With r2SCAN, we obtain for Cr2Pd9Sb (P4/mmm) an antimony 5p occupation number per atom of 3.0 and a barycentre of the filled part of the Sb 5p band referenced to the Fermi energy of -4.98 eV.